First-principles data

compound & space group & case & functional & result \\
\hline
rhombohedral In₂PSb & R3̄m, no. 166 & - & DFT-r2SCAN & density of states within about 0.2 eV of the Fermi level 0.453 states/eV per atom; mean Fermi velocity 7.990 10⁵ m/s \\
spinel ZnIn2O4 & Fd-3m & neutral In vacancy, 28-atom cell & DFT-PBEsol & net spin moment of the cell 3 μB; largest spin moment on one atom 0.377 μB \\
monoclinic cobalt nickel silicide (CoNiSi₄) & C2/m, no. 12 & (100) slab, 12.3 Å thick film & DFT-PBEsol & density of states within about 0.2 eV of the Fermi level 0.261 states/eV per atom \\
triclinic scandium aluminum gallium oxide (ScAlGa₆O₁₂) & P1, no. 1 & neutral vacancy on the O sublattice (site 3 of 12), 40-atom supercell & DFT-HSE06 & calculated widest gap near the Fermi level 3.603 eV; calculated gap between filled and empty levels 3.603 eV \\
tetragonal lead oxide (PbO) & P4/nmm, no. 129 & 2D slab, 1 monolayer & rVV10 & formation energy -1.13 eV/atom \\
rhombohedral molybdenum cobalt nickel silicide (MoCoNiSi₃) & R3m, no. 160 & (112̄0) slab, 7.5 Å thick film & DFT-PBEsol & work function 4.72 eV \\
L21 ScCu₂In & - & - & DFT-PBEsol & formation energy -0.37 eV/atom \\
tetragonal strontium cobalt arsenide (SrCo₂As₂) & I4/mmm, no. 139 & (101) slab, 7.4 Å thick film & optB88-vdW & work function 3.80 eV \\